HSE gives Ca2ScWO6 (space group C2/m) a computed direct band gap of 1.37 eV. HSE gives Rb2Dy2US6 (space group C2/m) (remark: 4f levels left out) a computed direct band gap of 2.75 eV. HSE gives Cs2GeI4 (space group I4/mmm) a computed direct band gap of 1.35 eV, a computed band gap with SOC of 1.20 eV and a computed minimum direct band gap with spin-orbit coupling of 1.20 eV. HSE gives KFeRhSe3 (space group P-1) a computed direct band gap of 1.61 eV.